{"compound": "Sn2Pb9Si", "space_group": "P3m1", "method": "optB86b-vdW", "average DOS within approximately ±0.4 eV of the Fermi level [states/eV per atom]": 0.258}
{"compound": "RuPb2", "space_group": "I4/mcm", "method": "r²SCAN+SOC", "V/N [Å³/atom]": 22}
{"compound": "SrCoSi6", "space_group": "P4/mmm", "method": "PET-OMat-S (machine-learned potential)", "bulk elastic modulus [GPa]": 89}
{"compound": "Li2Ta2SeS3", "space_group": "P3m1", "method": "optB88-vdW", "conduction-band effective mass [m_e]": 0.50}
{"compound": "Ag2LaAs2", "space_group": "P-3m1", "system": "using the Mg2LaAs2 cell parameters", "method": "PBEsol", "basal-plane ρ_e-ph at 300 K [μΩ·cm]": 28.04, "phonon-limited resistivity along the c axis at 300 K [μΩ·cm]": 30.11, "electron-phonon coupling parameter": 0.388, "electron mean free path at 300 K [nm]": 6.243}
{"compound": "WTi3C4", "space_group": "I4/mmm", "method": "PBEsol", "V/N [Å³/atom]": 10}
{"compound": "SnAlSe", "space_group": "P4/nmm", "method": "PBEsol", "average DOS within approximately ±0.2 eV of the Fermi level [states/eV per atom]": 0.407}
{"compound": "CuZn2GaTe4", "space_group": "I-42m", "system": "+1.6% (100) biaxial strain", "method": "PBEsol", "V/N [Å³/atom]": 28}